Relaxed structures from a DFT study of Sb substituting for Si at the coincidence interface of Si-terminated NiSi2(111) with Si-terminated 3C-SiC(111)

They can include metastable forms and reference structures, such as a clean host or a free molecule. Learned potentials proposed many of the starting structures, and made any amorphous part.

A periodic cell (C52Ni36SbSi123), relaxed in r2SCAN with the first 53 atoms held:
212
Lattice="11.424 0 0 -5.712 9.8935 0 0 0 22.908" pbc="T T T"
Ni 3.898 2.085 0.01
Ni 7.672 2.325 0.01
Ni 5.577 5.473 0.01
Ni 0.246 2.235 0.47
Ni -3.891 8.561 0.47
Ni 3.656 8.981 0.47
Ni -1.801 5.4 0.63
Ni 1.938 5.625 0.63
Ni -0.126 8.751 0.63
Si 2.005 0.93 0.915
Si 9.618 1.262 0.915
Si 5.524 7.69 0.915
Si 5.745 1.11 0.989
Si 3.809 4.361 0.989
Si 7.593 4.412 0.989
Si 0.129 4.414 1.189
Si -1.945 7.572 1.189
Si 1.827 7.79 1.189
Si -5.708 9.89 19.834
Si 3.042 0.821 20.099
Si 6.178 1.5 20.095
Si 9.194 2.215 20.099
Si 0.776 2.957 20.073
Si 3.931 3.791 20.095
Si 7.038 4.592 20.095
Si -1.379 5.365 20.126
Si 1.758 6.009 20.126
Si 4.911 6.846 20.099
Si -3.531 7.741 20.073
Si -0.368 8.403 20.126
Si 2.766 9.079 20.073
C 9.785 0.465 20.57
C 1.231 1.185 20.57
C 6.131 8.233 20.57
C 4.431 2.074 20.747
C 7.415 2.792 20.747
C -1.005 3.548 20.674
C 2.133 4.172 20.678
C 5.301 5.017 20.747
C -3.157 5.958 20.678
C 0.004 6.592 20.711
C 3.144 7.24 20.674
C -2.128 8.987 20.674
C 1.035 9.646 20.678
Si -5.708 9.89 22.236
Si 5.716 3.294 22.285
Si -1.512 3.404 22.504
Si 1.989 3.573 22.499
Si -3.604 6.383 22.499
Si 3.522 6.873 22.504
Si -1.999 9.499 22.504
Si 1.626 9.821 22.499
Si 0.004 6.592 22.613
Si 3.828 2.179 2.423
Si 7.63 2.229 2.424
Si 5.687 5.496 2.423
Si 0.046 2.209 2.691
Si -3.821 8.758 2.692
Si 3.786 8.831 2.692
Si -1.862 5.479 2.818
Si 1.905 5.542 2.817
Si -0.033 8.773 2.818
Ni 5.734 1.143 3.322
Ni 3.834 4.363 3.327
Ni 7.575 4.397 3.328
Ni 1.998 1.107 3.374
Ni 9.477 1.182 3.37
Ni 5.669 7.617 3.38
Ni 0.037 4.391 3.559
Ni -1.926 7.67 3.562
Ni 1.898 7.727 3.559
Si 0.003 0.005 4.05
Si 5.714 3.301 4.06
Si 7.61 0.041 4.182
Si -1.904 3.328 4.195
Si 1.945 3.29 4.203
Si 3.788 6.58 4.2
Si 7.588 6.57 4.204
Si -1.877 9.885 4.187
Si 0.003 6.596 4.324
Si 1.927 1.123 5.73
Si 5.695 1.113 5.656
Si 9.51 1.124 5.722
Si 3.817 4.428 5.666
Si 7.637 4.397 5.667
Si 5.713 7.684 5.732
Si 0.031 4.396 5.85
Si 1.9 7.719 5.849
Si -1.917 7.683 5.854
Ni 0.005 0.016 6.311
Ni 5.718 3.32 6.333
Ni 7.541 0.003 6.506
Ni -1.868 3.336 6.527
Ni 1.947 3.378 6.546
Ni 3.776 6.614 6.538
Ni -1.887 9.866 6.509
Ni -3.77 6.541 6.552
Ni 0.005 6.597 6.663
Si 3.847 2.201 7.111
Si 7.611 2.236 7.101
Si 5.691 5.489 7.147
Si 0.056 2.127 7.326
Si -3.908 8.801 7.301
Si 3.87 8.882 7.302
Si -1.879 5.484 7.441
Si 1.913 5.542 7.449
Si -0.028 8.784 7.442
Si 5.709 3.361 8.648
Si 7.631 0.048 8.796
Si -2.034 9.777 8.819
Si -1.766 3.305 8.863
Si 1.964 3.403 8.898
Si 7.627 6.494 8.902
Si 3.762 6.705 8.878
Si -0.003 6.577 9.011
Ni 3.824 2.204 9.3
Ni 7.657 2.318 9.289
Ni 5.644 5.469 9.365
Ni 0.17 2.213 9.644
Ni -3.923 8.66 9.61
Ni 3.748 8.948 9.619
Ni -1.804 5.379 9.857
Ni 1.954 5.672 9.878
Ni -0.211 8.684 9.857
Si 0.001 0.015 10.321
Si 2.178 1.046 10.318
Si 9.447 1.391 10.317
Si 3.865 4.32 10.27
Si 7.505 4.389 10.269
Si 5.514 7.502 10.32
Sb 5.756 1.2 10.381
Si 1.884 7.94 10.45
Si 0.187 4.33 10.471
Si -2.131 7.559 10.47
Si -1.344 5.299 12.432
Si 1.794 6.058 12.422
Si -0.44 8.392 12.445
Si 2.988 0.819 12.596
Si 9.223 2.163 12.593
Si 0.791 3.121 12.576
Si 3.956 3.857 12.59
Si 7.079 4.542 12.591
Si 4.941 6.889 12.583
Si -3.392 7.635 12.589
Si 2.609 9.006 12.584
Si -5.708 9.887 12.651
Si 6.131 1.499 12.805
C 0.006 6.587 13.051
C 9.638 0.404 13.218
C 1.256 1.337 13.219
C 4.352 2.064 13.21
C 7.481 2.75 13.211
C -0.966 3.525 13.181
C 2.184 4.318 13.175
C 5.325 5.085 13.172
C -3.049 5.83 13.182
C 3.138 7.279 13.173
C 6.255 8.131 13.214
C -2.162 8.958 13.184
C 0.877 9.599 13.218
Si 0.004 6.587 15.004
Si 9.65 0.455 15.094
Si 1.292 1.302 15.095
Si 4.366 2.045 15.116
Si 7.482 2.772 15.118
Si -0.917 3.546 15.065
Si 2.184 4.319 15.074
Si 5.3 5.078 15.085
Si -3.052 5.836 15.079
Si 3.102 7.309 15.061
Si 6.204 8.115 15.091
Si -2.17 8.911 15.069
Si 0.881 9.601 15.11
C 4.844 0.264 15.707
C 7.904 0.982 15.707
C -0.481 1.777 15.658
C 2.614 2.556 15.707
C 5.717 3.295 15.699
C 8.781 4.059 15.707
C 0.416 4.819 15.661
C 3.528 5.557 15.693
C 6.624 6.34 15.697
C -1.733 7.119 15.662
C 1.334 7.822 15.672
C 4.413 8.575 15.656
C -3.922 9.415 15.658
Si -0.477 1.774 17.533
Si 4.415 8.581 17.532
Si -3.927 9.414 17.533
Si 4.839 0.26 17.601
Si 7.911 0.978 17.597
Si 2.611 2.552 17.596
Si 5.716 3.296 17.602
Si 8.784 4.054 17.601
Si 0.414 4.818 17.578
Si 3.527 5.567 17.592
Si 6.623 6.35 17.589
Si -1.735 7.123 17.579
Si 1.336 7.827 17.584
C -5.709 9.888 18.007
C 3.084 0.797 18.191
C 6.154 1.514 18.206
C 9.194 2.265 18.191
C 0.823 3.035 18.17
C 3.955 3.804 18.206
C 7.04 4.563 18.206
C -1.338 5.344 18.211
C 1.758 6.049 18.21
C 4.868 6.818 18.188
C -3.486 7.658 18.168
C -0.405 8.378 18.211
C 2.674 9.079 18.17

A periodic cell (C52Ni36SbSi123), relaxed in r2SCAN with the first 53 atoms held:
212
Lattice="11.424 0 0 -5.712 9.8935 0 0 0 22.908" pbc="T T T"
Ni 3.898 2.085 0.01
Ni 7.672 2.325 0.01
Ni 5.577 5.473 0.01
Ni 0.246 2.235 0.47
Ni -3.891 8.561 0.47
Ni 3.656 8.981 0.47
Ni -1.801 5.4 0.63
Ni 1.938 5.625 0.63
Ni -0.126 8.751 0.63
Si 2.005 0.93 0.915
Si 9.618 1.262 0.915
Si 5.524 7.69 0.915
Si 5.745 1.11 0.989
Si 3.809 4.361 0.989
Si 7.593 4.412 0.989
Si 0.129 4.414 1.189
Si -1.945 7.572 1.189
Si 1.827 7.79 1.189
Si -5.708 9.89 19.834
Si 3.042 0.821 20.099
Si 6.178 1.5 20.095
Si 9.194 2.215 20.099
Si 0.776 2.957 20.073
Si 3.931 3.791 20.095
Si 7.038 4.592 20.095
Si -1.379 5.365 20.126
Si 1.758 6.009 20.126
Si 4.911 6.846 20.099
Si -3.531 7.741 20.073
Si -0.368 8.403 20.126
Si 2.766 9.079 20.073
C 9.785 0.465 20.57
C 1.231 1.185 20.57
C 6.131 8.233 20.57
C 4.431 2.074 20.747
C 7.415 2.792 20.747
C -1.005 3.548 20.674
C 2.133 4.172 20.678
C 5.301 5.017 20.747
C -3.157 5.958 20.678
C 0.004 6.592 20.711
C 3.144 7.24 20.674
C -2.128 8.987 20.674
C 1.035 9.646 20.678
Si -5.708 9.89 22.236
Si 5.716 3.294 22.285
Si -1.512 3.404 22.504
Si 1.989 3.573 22.499
Si -3.604 6.383 22.499
Si 3.522 6.873 22.504
Si -1.999 9.499 22.504
Si 1.626 9.821 22.499
Si 0.004 6.592 22.613
Si 3.825 2.172 2.426
Si 7.628 2.224 2.423
Si 5.684 5.491 2.421
Si 0.036 2.201 2.692
Si -3.829 8.748 2.691
Si 3.78 8.826 2.693
Si -1.87 5.473 2.816
Si 1.903 5.538 2.819
Si -0.035 8.768 2.819
Ni 5.732 1.139 3.327
Ni 3.836 4.355 3.328
Ni 7.568 4.391 3.324
Ni 1.988 1.093 3.368
Ni 9.468 1.174 3.38
Ni 5.665 7.609 3.38
Ni 0.027 4.386 3.554
Ni -1.932 7.662 3.555
Ni 1.893 7.725 3.568
Si 5.714 3.294 4.076
Si 5.703 9.886 4.054
Si 7.604 0.036 4.207
Si -1.915 3.322 4.194
Si 1.94 3.279 4.178
Si 3.785 6.574 4.202
Si 7.581 6.561 4.202
Si -1.88 9.879 4.177
Si -0.004 6.591 4.322
Si 1.914 1.099 5.719
Si 5.696 1.105 5.663
Si 9.491 1.107 5.741
Si 3.821 4.415 5.665
Si 7.623 4.381 5.665
Si 5.704 7.668 5.739
Si 0.013 4.387 5.842
Si -1.928 7.665 5.844
Si 1.9 7.724 5.858
Ni 5.698 9.888 6.315
Ni 5.72 3.304 6.36
Ni -1.888 3.327 6.524
Ni 1.936 3.357 6.498
Ni 7.651 6.524 6.545
Ni 3.769 6.602 6.537
Ni -1.891 9.846 6.492
Ni 7.532 0.004 6.555
Ni -0.004 6.588 6.662
Si 3.834 2.186 7.086
Si 7.607 2.228 7.153
Si 5.687 5.474 7.151
Si 0.036 2.12 7.283
Si -3.91 8.79 7.295
Si 3.838 8.868 7.342
Si -1.883 5.472 7.444
Si 1.904 5.524 7.411
Si -0.025 8.766 7.428
Si 5.745 3.319 8.704
Si 1.972 3.412 8.823
Si -1.927 9.774 8.787
Si 7.483 0.03 8.912
Si -1.831 3.291 8.858
Si 7.634 6.47 8.895
Si 3.748 6.669 8.873
Si -0.011 6.581 9.021
Ni 3.936 2.198 9.262
Ni 7.609 2.27 9.361
Ni 5.649 5.457 9.359
Ni 0.088 2.203 9.564
Ni -3.942 8.616 9.583
Ni 3.644 8.894 9.665
Ni 1.944 5.602 9.827
Ni -1.806 5.37 9.866
Ni -0.195 8.748 9.877
Si 5.746 1.208 10.268
Si 9.404 1.369 10.329
Si 3.881 4.292 10.262
Si 7.497 4.378 10.28
Si 5.492 7.462 10.33
Si 5.593 9.834 10.298
Sb 2.186 1.082 10.423
Si 0.177 4.286 10.462
Si -2.122 7.564 10.464
Si 1.82 7.84 10.473
Si -1.347 5.303 12.431
Si 1.792 6.085 12.436
Si -0.422 8.402 12.424
Si 6.122 1.488 12.585
Si 9.217 2.168 12.595
Si 0.795 3.142 12.599
Si 3.953 3.859 12.588
Si 7.081 4.538 12.591
Si 4.942 6.884 12.594
Si -3.387 7.633 12.592
Si 2.624 9.01 12.569
Si 5.707 9.883 12.653
Si 3.033 0.807 12.785
C 0.001 6.591 13.052
C 9.641 0.411 13.224
C 1.254 1.335 13.248
C 4.379 2.069 13.204
C 7.464 2.737 13.175
C -0.967 3.528 13.185
C 2.188 4.335 13.181
C 5.325 5.082 13.174
C -3.049 5.831 13.184
C 3.147 7.287 13.179
C 6.258 8.132 13.216
C -2.146 8.941 13.213
C 0.887 9.615 13.169
Si 0.005 6.59 15.003
Si 9.649 0.459 15.097
Si 1.284 1.305 15.121
Si 4.392 2.05 15.112
Si 7.472 2.762 15.086
Si -0.921 3.549 15.069
Si 2.188 4.325 15.08
Si 5.3 5.079 15.086
Si -3.053 5.833 15.08
Si 3.104 7.316 15.063
Si 6.206 8.117 15.094
Si -2.161 8.898 15.095
Si 0.886 9.616 15.072
C 4.853 0.265 15.701
C 7.903 0.984 15.698
C -0.486 1.782 15.669
C 2.624 2.558 15.703
C 5.723 3.299 15.699
C 8.774 4.054 15.699
C 0.417 4.821 15.662
C 3.53 5.563 15.696
C 6.624 6.342 15.698
C -1.732 7.112 15.673
C 1.333 7.833 15.658
C 4.416 8.579 15.659
C -3.919 9.414 15.666
Si -0.479 1.777 17.54
Si 4.415 8.584 17.533
Si -3.926 9.414 17.539
Si 4.845 0.261 17.598
Si 7.909 0.98 17.59
Si 2.617 2.553 17.595
Si 5.719 3.297 17.601
Si 8.78 4.052 17.595
Si 0.414 4.82 17.579
Si 3.528 5.57 17.593
Si 6.623 6.35 17.59
Si -1.734 7.119 17.585
Si 1.335 7.833 17.576
C -5.708 9.89 18.009
C 3.088 0.797 18.19
C 6.155 1.516 18.206
C 9.192 2.265 18.191
C 0.825 3.036 18.17
C 3.957 3.806 18.205
C 7.04 4.564 18.206
C -1.338 5.341 18.211
C 1.758 6.053 18.208
C 4.869 6.821 18.189
C -3.486 7.657 18.171
C -0.405 8.379 18.21
C 2.674 9.081 18.168

A periodic cell (C52Ni36SbSi123), relaxed in r2SCAN with the first 53 atoms held:
212
Lattice="11.424 0 0 -5.712 9.8935 0 0 0 22.908" pbc="T T T"
Ni 3.898 2.085 0.01
Ni 7.672 2.325 0.01
Ni 5.577 5.473 0.01
Ni 0.246 2.235 0.47
Ni -3.891 8.561 0.47
Ni 3.656 8.981 0.47
Ni -1.801 5.4 0.63
Ni 1.938 5.625 0.63
Ni -0.126 8.751 0.63
Si 2.005 0.93 0.915
Si 9.618 1.262 0.915
Si 5.524 7.69 0.915
Si 5.745 1.11 0.989
Si 3.809 4.361 0.989
Si 7.593 4.412 0.989
Si 0.129 4.414 1.189
Si -1.945 7.572 1.189
Si 1.827 7.79 1.189
Si -5.708 9.89 19.834
Si 3.042 0.821 20.099
Si 6.178 1.5 20.095
Si 9.194 2.215 20.099
Si 0.776 2.957 20.073
Si 3.931 3.791 20.095
Si 7.038 4.592 20.095
Si -1.379 5.365 20.126
Si 1.758 6.009 20.126
Si 4.911 6.846 20.099
Si -3.531 7.741 20.073
Si -0.368 8.403 20.126
Si 2.766 9.079 20.073
C 9.785 0.465 20.57
C 1.231 1.185 20.57
C 6.131 8.233 20.57
C 4.431 2.074 20.747
C 7.415 2.792 20.747
C -1.005 3.548 20.674
C 2.133 4.172 20.678
C 5.301 5.017 20.747
C -3.157 5.958 20.678
C 0.004 6.592 20.711
C 3.144 7.24 20.674
C -2.128 8.987 20.674
C 1.035 9.646 20.678
Si -5.708 9.89 22.236
Si 5.716 3.294 22.285
Si -1.512 3.404 22.504
Si 1.989 3.573 22.499
Si -3.604 6.383 22.499
Si 3.522 6.873 22.504
Si -1.999 9.499 22.504
Si 1.626 9.821 22.499
Si 0.004 6.592 22.613
Si 3.83 2.172 2.423
Si 7.629 2.223 2.423
Si 5.686 5.488 2.422
Si 0.045 2.197 2.687
Si -3.826 8.754 2.687
Si 3.788 8.827 2.687
Si -1.867 5.469 2.817
Si 1.91 5.534 2.817
Si -0.035 8.772 2.818
Ni 5.735 1.139 3.335
Ni 3.839 4.351 3.335
Ni 7.568 4.387 3.334
Ni 1.996 1.095 3.369
Ni 9.476 1.173 3.369
Ni 5.668 7.611 3.369
Ni 0.038 4.375 3.55
Ni -1.936 7.667 3.549
Ni 1.903 7.729 3.55
Si 5.713 9.888 4.043
Si 5.714 3.291 4.099
Si 7.613 0.039 4.197
Si -1.909 3.316 4.19
Si 1.947 3.273 4.198
Si 3.792 6.572 4.191
Si 7.58 6.563 4.197
Si -1.878 9.881 4.191
Si 0.002 6.59 4.279
Si 1.926 1.104 5.728
Si 5.699 1.113 5.672
Si 9.508 1.108 5.728
Si 3.835 4.401 5.672
Si 7.615 4.372 5.672
Si 5.714 7.674 5.728
Si 0.033 4.366 5.835
Si -1.938 7.682 5.835
Si 1.918 7.731 5.836
Ni -5.708 9.891 6.295
Ni 5.717 3.295 6.399
Ni 7.559 0.016 6.539
Ni -1.879 3.309 6.515
Ni 1.956 3.338 6.539
Ni 7.635 6.531 6.539
Ni 3.79 6.603 6.516
Ni -1.898 9.866 6.515
Ni 0.005 6.592 6.56
Si 3.841 2.179 7.169
Si 7.62 2.228 7.168
Si 5.688 5.475 7.168
Si 0.046 2.107 7.298
Si -3.903 8.798 7.298
Si 3.866 8.871 7.298
Si -1.941 5.438 7.362
Si 1.977 5.484 7.362
Si -0.023 8.854 7.362
Si 5.716 3.295 8.741
Si 7.512 0.04 8.913
Si -1.8 3.274 8.864
Si 1.999 3.367 8.912
Si 7.639 6.477 8.913
Si 3.78 6.69 8.865
Si -1.967 9.815 8.864
Sb 0.005 6.593 9.037
Ni 3.878 2.161 9.375
Ni 7.617 2.271 9.374
Ni 5.654 5.454 9.373
Ni 0.163 2.17 9.583
Ni -3.905 8.665 9.583
Ni 3.753 8.941 9.584
Ni -1.859 5.307 9.956
Ni 2.05 5.62 9.955
Ni -0.177 8.85 9.956
Si 2.175 1.028 10.317
Si 5.766 1.234 10.303
Si 9.448 1.36 10.317
Si 3.907 4.282 10.302
Si 7.476 4.37 10.302
Si 5.524 7.495 10.317
Si -5.708 9.889 10.318
Si 0.232 4.207 10.53
Si -2.174 7.589 10.53
Si 1.954 7.981 10.531
Si -1.357 5.303 12.446
Si 1.802 6.059 12.445
Si -0.431 8.417 12.445
Si 2.993 0.824 12.594
Si 6.118 1.497 12.611
Si 9.219 2.171 12.594
Si 0.804 3.124 12.627
Si 3.96 3.847 12.611
Si 7.073 4.54 12.611
Si 4.939 6.889 12.594
Si -3.399 7.635 12.627
Si 2.61 9.019 12.626
Si -5.707 9.89 12.653
C 0.005 6.593 13.052
C 9.643 0.412 13.224
C 1.258 1.336 13.224
C 4.361 2.056 13.185
C 7.468 2.74 13.186
C -0.966 3.53 13.194
C 2.195 4.323 13.203
C 5.322 5.088 13.186
C -3.056 5.831 13.203
C 3.143 7.283 13.194
C 6.25 8.135 13.224
C -2.162 8.964 13.194
C 0.876 9.624 13.203
Si 0.005 6.592 15.005
Si 9.652 0.462 15.1
Si 1.296 1.303 15.1
Si 4.379 2.039 15.094
Si 7.472 2.764 15.094
Si -0.921 3.55 15.075
Si 2.19 4.322 15.092
Si 5.298 5.08 15.094
Si -3.054 5.835 15.092
Si 3.102 7.312 15.075
Si 6.202 8.118 15.1
Si -2.168 8.915 15.075
Si 0.878 9.62 15.092
C 4.846 0.267 15.707
C 7.904 0.986 15.705
C -0.478 1.78 15.663
C 2.623 2.554 15.705
C 5.716 3.295 15.694
C 8.774 4.055 15.707
C 0.416 4.823 15.667
C 3.53 5.562 15.707
C 6.622 6.343 15.706
C -1.734 7.121 15.667
C 1.331 7.833 15.667
C 4.413 8.58 15.663
C -3.921 9.416 15.663
Si -0.476 1.777 17.536
Si 4.415 8.585 17.536
Si -3.926 9.416 17.536
Si 4.84 0.262 17.599
Si 7.91 0.982 17.594
Si 2.616 2.551 17.594
Si 5.716 3.295 17.597
Si 8.78 4.052 17.599
Si 0.413 4.821 17.581
Si 3.528 5.569 17.599
Si 6.622 6.351 17.594
Si -1.735 7.124 17.581
Si 1.334 7.832 17.581
C -5.708 9.89 18.01
C 3.085 0.797 18.193
C 6.154 1.515 18.207
C 9.194 2.265 18.193
C 0.825 3.036 18.171
C 3.957 3.805 18.207
C 7.038 4.563 18.207
C -1.339 5.343 18.212
C 1.757 6.053 18.212
C 4.869 6.821 18.193
C -3.486 7.659 18.171
C -0.406 8.38 18.212
C 2.673 9.082 18.171

A periodic cell (C52Ni36SbSi123), relaxed in r2SCAN with the first 53 atoms held:
212
Lattice="11.424 0 0 -5.712 9.8935 0 0 0 22.908" pbc="T T T"
Ni 3.898 2.085 0.01
Ni 7.672 2.325 0.01
Ni 5.577 5.473 0.01
Ni 0.246 2.235 0.47
Ni -3.891 8.561 0.47
Ni 3.656 8.981 0.47
Ni -1.801 5.4 0.63
Ni 1.938 5.625 0.63
Ni -0.126 8.751 0.63
Si 2.005 0.93 0.915
Si 9.618 1.262 0.915
Si 5.524 7.69 0.915
Si 5.745 1.11 0.989
Si 3.809 4.361 0.989
Si 7.593 4.412 0.989
Si 0.129 4.414 1.189
Si -1.945 7.572 1.189
Si 1.827 7.79 1.189
Si -5.708 9.89 19.834
Si 3.042 0.821 20.099
Si 6.178 1.5 20.095
Si 9.194 2.215 20.099
Si 0.776 2.957 20.073
Si 3.931 3.791 20.095
Si 7.038 4.592 20.095
Si -1.379 5.365 20.126
Si 1.758 6.009 20.126
Si 4.911 6.846 20.099
Si -3.531 7.741 20.073
Si -0.368 8.403 20.126
Si 2.766 9.079 20.073
C 9.785 0.465 20.57
C 1.231 1.185 20.57
C 6.131 8.233 20.57
C 4.431 2.074 20.747
C 7.415 2.792 20.747
C -1.005 3.548 20.674
C 2.133 4.172 20.678
C 5.301 5.017 20.747
C -3.157 5.958 20.678
C 0.004 6.592 20.711
C 3.144 7.24 20.674
C -2.128 8.987 20.674
C 1.035 9.646 20.678
Si -5.708 9.89 22.236
Si 5.716 3.294 22.285
Si -1.512 3.404 22.504
Si 1.989 3.573 22.499
Si -3.604 6.383 22.499
Si 3.522 6.873 22.504
Si -1.999 9.499 22.504
Si 1.626 9.821 22.499
Si 0.004 6.592 22.613
Si 3.816 2.201 2.424
Si 7.608 2.253 2.421
Si 5.668 5.525 2.422
Si 0.02 2.238 2.692
Si -3.852 8.79 2.683
Si 3.748 8.873 2.683
Si -1.897 5.509 2.816
Si 1.881 5.572 2.819
Si -0.06 8.809 2.814
Ni 5.715 1.175 3.337
Ni 3.82 4.394 3.325
Ni 7.544 4.423 3.336
Ni 5.621 7.673 3.349
Ni 1.975 1.129 3.361
Ni 9.448 1.209 3.365
Ni -1.961 7.707 3.543
Ni 0.002 4.425 3.554
Ni 1.874 7.767 3.551
Si -0.027 0.049 4.059
Si 5.684 3.328 4.093
Si 7.529 6.619 4.142
Si 3.811 0.028 4.196
Si 7.583 0.077 4.202
Si 1.923 3.32 4.168
Si 9.487 3.354 4.19
Si 3.762 6.619 4.191
Si -0.027 6.641 4.294
Si 1.901 1.177 5.722
Si 5.667 1.166 5.678
Si 9.443 1.179 5.72
Si 3.796 4.482 5.664
Si 7.576 4.453 5.673
Si 5.637 7.775 5.704
Si -0.024 4.46 5.84
Si -1.983 7.748 5.823
Si 1.855 7.806 5.832
Ni -0.042 0.103 6.33
Ni 5.677 3.365 6.385
Ni 7.537 6.646 6.438
Ni 3.789 0.019 6.53
Ni -1.932 3.387 6.519
Ni 1.914 3.431 6.457
Ni 3.73 6.692 6.526
Ni 7.505 0.066 6.553
Ni -0.053 6.684 6.617
Si 3.831 2.229 7.149
Si 5.639 5.549 7.13
Si 7.567 2.295 7.16
Si -0.061 2.203 7.314
Si -1.997 5.583 7.253
Si -3.949 8.871 7.281
Si 3.826 8.95 7.315
Si 1.85 5.693 7.377
Si -0.065 8.847 7.452
Si 5.695 3.362 8.74
Si 7.472 6.634 8.79
Si 7.487 0.107 8.898
Si -1.835 3.377 8.897
Si 3.679 6.806 8.888
Si -2.004 9.847 8.871
Sb 1.925 3.48 8.953
Si -0.099 6.678 8.973
Ni 5.557 5.539 9.331
Ni 3.923 2.152 9.398
Ni 7.596 2.336 9.365
Ni -2.054 5.568 9.494
Ni -3.975 8.784 9.569
Ni 3.733 9.052 9.608
Ni -0.198 8.801 9.892
Ni 1.848 5.834 9.975
Ni 0.127 2.408 10.117
Si 7.432 4.483 10.231
Si 5.773 1.24 10.305
Si 5.487 7.562 10.319
Si -0.032 0.093 10.371
Si 2.186 1.043 10.429
Si 9.405 1.463 10.368
Si 3.926 4.418 10.351
Si -2.188 7.656 10.401
Si -0.197 4.678 10.521
Si 1.886 8.054 10.479
Si 1.792 6.037 12.434
Si 0.787 2.97 12.529
Si -0.412 8.401 12.455
Si 3.008 0.786 12.644
Si 6.128 1.482 12.614
Si 9.217 2.157 12.631
Si 3.957 3.827 12.611
Si 7.102 4.527 12.578
Si -1.232 5.251 12.588
Si 4.946 6.875 12.587
Si -3.364 7.608 12.586
Si 2.613 9.005 12.608
Si 5.73 9.851 12.687
C 2.157 4.264 13.136
C 0.042 6.606 13.118
C 9.649 0.388 13.236
C 4.371 2.04 13.192
C 7.47 2.734 13.189
C -0.926 3.466 13.233
C 5.34 5.071 13.172
C -2.996 5.801 13.169
C 3.142 7.263 13.175
C 6.275 8.093 13.221
C -2.14 8.926 13.195
C 0.886 9.613 13.207
C 1.276 1.264 13.281
Si 0.027 6.593 15.039
Si 9.659 0.441 15.108
Si 1.306 1.268 15.13
Si 4.388 2.027 15.1
Si 7.478 2.756 15.096
Si -0.896 3.513 15.098
Si 2.177 4.288 15.056
Si 5.31 5.062 15.082
Si -3.031 5.815 15.082
Si 3.108 7.295 15.063
Si 6.219 8.091 15.098
Si -2.156 8.887 15.083
Si 0.888 9.609 15.095
C 4.853 0.252 15.707
C 7.911 0.976 15.708
C -0.468 1.75 15.687
C 2.629 2.536 15.706
C 5.723 3.282 15.697
C 8.789 4.037 15.706
C 0.427 4.807 15.673
C 3.529 5.536 15.679
C 6.639 6.319 15.697
C -1.722 7.102 15.678
C 1.349 7.829 15.683
C 4.425 8.556 15.659
C -3.908 9.385 15.678
Si -0.47 1.76 17.549
Si 4.421 8.57 17.534
Si -3.919 9.398 17.544
Si 4.845 0.253 17.6
Si 7.915 0.974 17.596
Si 2.621 2.543 17.594
Si 5.72 3.286 17.598
Si 8.787 4.043 17.6
Si 0.423 4.809 17.584
Si 3.529 5.554 17.585
Si 6.631 6.337 17.59
Si -1.73 7.112 17.588
Si 1.345 7.828 17.588
C 5.722 9.874 18.014
C 3.09 0.788 18.194
C 6.157 1.508 18.208
C 9.198 2.256 18.197
C 0.83 3.026 18.174
C 3.96 3.797 18.206
C 7.044 4.553 18.208
C -1.333 5.334 18.214
C 1.764 6.046 18.212
C 4.873 6.807 18.186
C -3.481 7.645 18.177
C -0.4 8.373 18.214
C 2.682 9.076 18.174
